First-principles data

| crystal | space group | case | method | remark | result |
|---|---|---|---|---|---|
| a-InGaZnO (In:Ga:Zn = 10:1:1) | - | In atom (neighbours O at 2.06, 2.08, 2.09, 2.09 and 2.38 Å; nearest metal In at 3.11 Å; 2.36 Å from the defect) at an O vacancy (charge +2; the missing O was bonded to 4 In; nearest metals In at 2.1 Å, In at 2.4 Å, In at 2.6 Å, In at 2.6 Å and Zn at 3.4 Å) | r2SCAN | such values missed their lab check, which had only other elements; a learned potential made the glass | indium-115 quadrupolar coupling C_Q 133 MHz; quadrupolar asymmetry parameter η_Q 0.47 |
| oxygen vacancy, amorphous InGaZnO₄, 270 K/ps cooling | - | E_F at CBM, ½O₂ as reference state, 168-atom structure no. 2 | HISS | a learned potential made the glass; not checked against measurements | formation energy E^f[X^q] of the lowest-energy site, q = 0 2.95 eV |
| rutile SnO₂ | #136 | Fe at the Sn position, charge -1, spin 5/2, about D2h symmetry, nucleus: O with 2 Sn at 2.03 to 2.04 Å and 1 Fe at 2.04 Å, 2.04 Å from the atom with the most spin, mean of 4 alike | HSE06 | - | principal component of A(¹⁷O) with the smallest absolute value -8.62 MHz; ¹⁷O principal hyperfine coupling constant (middle by magnitude) -10.7 MHz; ¹⁷O HFC principal value A_ii (greatest in magnitude) -16.7 MHz; A_iso^core(¹⁷O) 2.47 MHz |
| one F atom replacing one O atom in amorphous In-Ga oxide (In:Ga atomic ratio 1:1) | - | O site with d(O–Ga) = 1.83 Å and d(O–In) = 2.11, 2.16 Å in the defect-free cell, ε_F at CBM, μ = ½E(F₂) and ½E(O₂) | HSE06 (relaxed in HSE06) | a learned potential made the glass; not checked against measurements; one site in one model; includes a lasting rearrangement of the glass | E_form, charge state -1 0.48 eV |